According to RPBE, a rutile molybdenum dioxide(001) slab (film thickness 6.3 Å) (remark: doubtful: the cells may differ in a second way, such as a distortion that only some of them made, so their differences needn't come from the stated change) has an electronic density of states near the Fermi level (within about 0.2 eV) of 0.329 states/eV per atom and a largest single-site spin moment (m_max) of 0.001 μB.

According to TPSS, Pb₆SeSTe₄ (Cmmm) (remark: doubtful: it includes the strain energy of another functional's geometry) has a mixing energy relative to Pb₃SeTe₂ and Pb₃STe₂ in the I4/mmm structure of 0.664 meV atom⁻¹.

According to DFT (PBEsol), SnGeSi₄O₁₂ (C2) (remark: doubtful: the cell and its end members may not have kept one structure) has a mixing energy relative to GeSi₂O₆ and SnSi₂O₆ in the C2 structure of 1.979 meV atom⁻¹.

At the PW91 level, neutral interstitial N in Ge₂SiN₄ (Cc) (relative to the pure elements, supercell of 28 atoms) (remark: doubtful: it includes the strain energy of another functional's geometry) shows a ΔE_f of 3.7 eV.

According to DFT (PBEsol), a Hf dopant on an In site in B1 indium nitride (sublattice concentration 1/16) has an electronic density of states near the Fermi level (within about 0.4 eV) of 0.058 states/eV per atom.

At the PET-MAD-S 1.6 (machine-learned potential) level, Ti2CN (P4/mmm) shows a formation energy of -1.6 eV per atom.

At the DFT (LDA) level, a 2D sheet of silicon ditelluride (P3̄m1) (layer count 2) shows a cleavage energy of 0.2 J/m2.

At the DFT (LDA) level, ordered W₀.₇₅Mo₀.₂₅STe (Pm) shows an effective mass of electrons of 0.53 m₀.

According to HSE06@PBE, a neutral Al-on-In antisite defect (7-fold site) in ordered InGa₀.₅Al₀.₅O₃ (Cm) (30-atom simulation cell) has a calculated largest eigenvalue gap in the neighborhood of the Fermi level of 3.416 eV and a calculated occupied-unoccupied gap of 3.416 eV.

At the SevenNet-0 (machine-learned potential) level, the neutral Ge vacancy (next to 3 Ge and 1 Sn) in ordered Sn₀.₂₅Ge₀.₇₅ (P6₃mc) (Ge-rich limit, 32-atom supercell) shows a ΔE_f of 1.1 eV.

At the DFT (r2SCAN) level, a CuAuSb₂(101̄0) slab (P3̄m1) (film thickness 14.9 Å) shows an E_vac − E_F of 4.5 eV.

According to hybrid DFT (HSE06), a Ruddlesden–Popper TiLaKO₄(100) slab (film thickness 3.8 Å) has an electron affinity χ of 1.3 eV.